| formula | space group | functional | result |
|---|---|---|---|
| Mg2ZnWN4 | I-42m | DFT (r2SCAN) | longitudinal e_max 0.43 C m⁻²; longitudinal d_max 2.5 pC/N; maximum shear piezoelectric coefficient d 4.7 pC/N; magnitude of the hydrostatic piezoelectric strain constant 0.0 pC/N; largest longitudinal piezoelectric voltage constant 27.0 mV m/N; largest squared thickness coupling factor 0.8 % |
| Cd5(BO3)3Cl | Cm | DFT (r2SCAN) | longitudinal e_max 0.81 C m⁻²; longitudinal d_max 18.9 pC/N; maximum shear piezoelectric coefficient d 31.0 pC/N; magnitude of the hydrostatic piezoelectric strain constant 8.3 pC/N; largest longitudinal piezoelectric voltage constant 115 mV m/N; largest squared thickness coupling factor 2.5 % |
| BaRhSbO6 | P312 | r2SCAN and HSE06 | longitudinal e_max 0.23 C m⁻²; longitudinal d_max 3.1 pC/N; maximum shear piezoelectric coefficient d 6.6 pC/N; magnitude of the hydrostatic piezoelectric strain constant 0.0 pC/N; largest longitudinal piezoelectric voltage constant 23.2 mV m/N; largest squared thickness coupling factor 0.2 % |
| Sr2LaF7 | P3m1 | DFT (r2SCAN) | longitudinal e_max 0.70 C m⁻²; longitudinal d_max 12.5 pC/N; maximum shear piezoelectric coefficient d 24.6 pC/N; magnitude of the hydrostatic piezoelectric strain constant 3.9 pC/N; largest longitudinal piezoelectric voltage constant 111 mV m/N; largest squared thickness coupling factor 3.7 % |
| B2AsP | P-4m2 | DFT (r2SCAN) | longitudinal e_max 0.18 C m⁻²; longitudinal d_max 0.5 pC/N; maximum shear piezoelectric coefficient d 0.9 pC/N; magnitude of the hydrostatic piezoelectric strain constant 0.0 pC/N; largest longitudinal piezoelectric voltage constant 6.5 mV m/N; largest squared thickness coupling factor 0.1 % |
| Li7NbO6 | R3 | DFT (r2SCAN) | longitudinal e_max 0.65 C m⁻²; longitudinal d_max 6.9 pC/N; maximum shear piezoelectric coefficient d 13.4 pC/N; magnitude of the hydrostatic piezoelectric strain constant 0.4 pC/N; largest longitudinal piezoelectric voltage constant 57.2 mV m/N; largest squared thickness coupling factor 2.2 % |
| ScIn2AlO6 | R3 | DFT (r2SCAN) | longitudinal e_max 1.55 C m⁻²; longitudinal d_max 6.4 pC/N; maximum shear piezoelectric coefficient d 5.3 pC/N; magnitude of the hydrostatic piezoelectric strain constant 5.0 pC/N; largest longitudinal piezoelectric voltage constant 41.8 mV m/N; largest squared thickness coupling factor 5.9 % |
| Mg3MnTe4 | P-4m2 | r2SCAN+rVV10 and PBEsol+U | longitudinal e_max 0.15 C m⁻²; longitudinal d_max 4.0 pC/N; maximum shear piezoelectric coefficient d 7.3 pC/N; magnitude of the hydrostatic piezoelectric strain constant 0.0 pC/N; largest longitudinal piezoelectric voltage constant 56.0 mV m/N; largest squared thickness coupling factor 0.5 % |
| MgGa2Se4 | I-4 | r2SCAN+rVV10 and r2SCAN | longitudinal e_max 0.17 C m⁻²; longitudinal d_max 2.9 pC/N; maximum shear piezoelectric coefficient d 7.6 pC/N; magnitude of the hydrostatic piezoelectric strain constant 0.0 pC/N; largest longitudinal piezoelectric voltage constant 37.3 mV m/N; largest squared thickness coupling factor 0.5 % |
| Ca4Ta6O19 | I23 | DFT (r2SCAN) | longitudinal e_max 0.99 C m⁻²; longitudinal d_max 31.9 pC/N; maximum shear piezoelectric coefficient d 55.3 pC/N; magnitude of the hydrostatic piezoelectric strain constant 0.0 pC/N; largest longitudinal piezoelectric voltage constant 85.2 mV m/N; largest squared thickness coupling factor 2.4 % |
| TaNbO5 | Cc | DFT (r2SCAN) | longitudinal e_max 3.47 C m⁻²; longitudinal d_max 49.8 pC/N; maximum shear piezoelectric coefficient d 75.7 pC/N; magnitude of the hydrostatic piezoelectric strain constant 31.2 pC/N; largest longitudinal piezoelectric voltage constant 114 mV m/N; largest squared thickness coupling factor 33.9 % |
| Y3MgAlS7 | P6_3 | DFT (r2SCAN) | longitudinal e_max 0.97 C m⁻²; longitudinal d_max 9.8 pC/N; maximum shear piezoelectric coefficient d 8.6 pC/N; magnitude of the hydrostatic piezoelectric strain constant 7.3 pC/N; largest longitudinal piezoelectric voltage constant 70.7 mV m/N; largest squared thickness coupling factor 6.2 % |
| Li2ZrTeO6 | R3 | DFT (r2SCAN) | longitudinal e_max 0.45 C m⁻²; longitudinal d_max 2.1 pC/N; maximum shear piezoelectric coefficient d 3.9 pC/N; magnitude of the hydrostatic piezoelectric strain constant 5.4 pC/N; largest longitudinal piezoelectric voltage constant 13.4 mV m/N; largest squared thickness coupling factor 0.5 % |
| Ho3GaS6 | Cmc2_1 | DFT (r2SCAN) | longitudinal e_max 0.13 C m⁻²; longitudinal d_max 1.5 pC/N; maximum shear piezoelectric coefficient d 2.7 pC/N; magnitude of the hydrostatic piezoelectric strain constant 0.9 pC/N; largest longitudinal piezoelectric voltage constant 13.4 mV m/N; largest squared thickness coupling factor 0.1 % |
| Na2ZnSiO4 | Pc | DFT (r2SCAN) | longitudinal e_max 0.86 C m⁻²; longitudinal d_max 12.3 pC/N; maximum shear piezoelectric coefficient d 19.7 pC/N; magnitude of the hydrostatic piezoelectric strain constant 2.1 pC/N; largest longitudinal piezoelectric voltage constant 170 mV m/N; largest squared thickness coupling factor 9.1 % |
| Zn2TiO4 | P4_322 | DFT (r2SCAN) | longitudinal e_max 0.00 C m⁻²; longitudinal d_max 0.0 pC/N; maximum shear piezoelectric coefficient d 0.3 pC/N; magnitude of the hydrostatic piezoelectric strain constant 0.0 pC/N; largest longitudinal piezoelectric voltage constant 0.0 mV m/N; largest squared thickness coupling factor 0.0 % |
| CaAsP | C2 | DFT (r2SCAN) | longitudinal e_max 0.20 C m⁻²; longitudinal d_max 2.6 pC/N; maximum shear piezoelectric coefficient d 5.7 pC/N; magnitude of the hydrostatic piezoelectric strain constant 0.3 pC/N; largest longitudinal piezoelectric voltage constant 17.6 mV m/N; largest squared thickness coupling factor 0.2 % |
| MgSiP2 | Pna21 | DFT (r2SCAN) | longitudinal e_max 0.36 C m⁻²; longitudinal d_max 3.8 pC/N; maximum shear piezoelectric coefficient d 6.5 pC/N; magnitude of the hydrostatic piezoelectric strain constant 0.1 pC/N; largest longitudinal piezoelectric voltage constant 40.7 mV m/N; largest squared thickness coupling factor 1.0 % |
| ordered Sn0.5Ge0.5S | Pmn2_1 | r2SCAN+rVV10 and r2SCAN | longitudinal e_max 0.75 C m⁻²; longitudinal d_max 21.4 pC/N; maximum shear piezoelectric coefficient d 22.9 pC/N; magnitude of the hydrostatic piezoelectric strain constant 10.6 pC/N; largest longitudinal piezoelectric voltage constant 108 mV m/N; largest squared thickness coupling factor 4.6 % |
| ordered Mg0.5Zn0.5Te | I-42d | r2SCAN+rVV10 and r2SCAN | longitudinal e_max 0.07 C m⁻²; longitudinal d_max 1.3 pC/N; maximum shear piezoelectric coefficient d 2.7 pC/N; magnitude of the hydrostatic piezoelectric strain constant 0.0 pC/N; largest longitudinal piezoelectric voltage constant 17.5 mV m/N; largest squared thickness coupling factor 0.1 % |
| Mn3SiS2F6 | C2 | r2SCAN+U and HSE06 | longitudinal e_max 0.45 C m⁻²; longitudinal d_max 8.2 pC/N; maximum shear piezoelectric coefficient d 16.7 pC/N; magnitude of the hydrostatic piezoelectric strain constant 1.8 pC/N; largest longitudinal piezoelectric voltage constant 93.7 mV m/N; largest squared thickness coupling factor 2.6 % |
| Zn2NF | Pna21 | DFT (r2SCAN) | longitudinal e_max 0.47 C m⁻²; longitudinal d_max 5.7 pC/N; maximum shear piezoelectric coefficient d 5.4 pC/N; magnitude of the hydrostatic piezoelectric strain constant 9.1 pC/N; largest longitudinal piezoelectric voltage constant 97.8 mV m/N; largest squared thickness coupling factor 6.1 % |
| Ba5(BO3)3Br | C222_1 | DFT (r2SCAN) | longitudinal e_max 0.11 C m⁻²; longitudinal d_max 3.0 pC/N; maximum shear piezoelectric coefficient d 21.9 pC/N; magnitude of the hydrostatic piezoelectric strain constant 0.0 pC/N; largest longitudinal piezoelectric voltage constant 27.7 mV m/N; largest squared thickness coupling factor 0.1 % |
| Ag2MgGeSe4 | I-4 | r2SCAN+rVV10 and r2SCAN | longitudinal e_max 0.39 C m⁻²; magnitude of the hydrostatic piezoelectric strain constant 0.0 pC/N |